{"compound": "barium magnesium oxide (BaMgO2)", "space_group": "Pnma", "system": "(001) facet, film 18.0 angstroms in thickness", "method": "DFT (PBEsol)", "nearest-neighbor distance averaged over all atoms [Å]": 2.131, "height difference between the highest and lowest nuclei in the film [Å]": 16.04, "separation of the closest pair of atoms [Å]": 1.914}
{"compound": "Sr-La-Ag compound SrLa5Ag6", "system": "slab model of the (010) surface, ≈8-Å-thick layer, film plane {110} in the underlying cubic frame, outermost Ag exchanged for Au", "method": "HSE06 hybrid DFT", "calculated electronic band gap [eV]": 0.0}